Task: estimate the r2SCAN with the RPA's correction result for a neutral Li vacancy in Li2O [Fm-3m].
Answer: RPA-corrected vacancy formation energy of the least electronegative element 4.08 eV

Task: estimate the r2SCAN with the RPA's correction result for a neutral Al vacancy in Ir2Al9 [P21/c].
Answer: RPA-corrected vacancy formation energy of the least electronegative element 1.55 eV

Task: estimate the r2SCAN with the RPA's correction result for a neutral Nb vacancy in β-Nb2N [P-31m].
Answer: RPA-corrected vacancy formation energy of the least electronegative element 3.38 eV